Simulation summary

Within r2SCAN, MgCd2S3 [P3m1] (-1% biaxial strain in the (0001) plane) is found to have a strain perpendicular to the (0001) plane of 0.944 %. Cu₅Ge [R32] (biaxial ε_∥ = +2.4%, (0001) plane) was studied in r2SCAN, where its strain perpendicular to the (0001) plane equals -1.835 %. Within HSE06, Mg₂Zn₂S₃Te [R3m] (biaxial ε_∥ = +0.75%, (0001) plane) is found to have a strain perpendicular to the (0001) plane of -0.464 %. ScGaAlN₃ [P3m1] (biaxial ε_∥ = -1.5%, (0001) plane) was studied in r2SCAN, where its strain perpendicular to the (0001) plane equals 0.517 %.